Computed values

crystal, symmetry, functional, result
AgBO2, Cc, r2SCAN, hole effective mass at 34 degrees from the direction perpendicular to the ab plane 0.62 mₑ; mh* (34° from a) 1.2 mₑ; hole effective mass along the b axis 16 mₑ
CdMgLi2Cl6, R3, r2SCAN, effective hole mass parallel to the ab plane 3.9 mₑ; effective hole mass along the crystallographic c axis 3.1 mₑ
H3O7UV, P2_1/c, r2SCAN+rVV10, hole effective mass along the b axis 2.6 mₑ; mh* (6° from a) 2.9 mₑ; hole effective mass at 6 degrees from the direction perpendicular to the ab plane 8.6 mₑ
RuNiBi2O6, P2_1/c, r2SCAN+U, mh* (5° from a) 10 mₑ; hole effective mass along the b axis 26 mₑ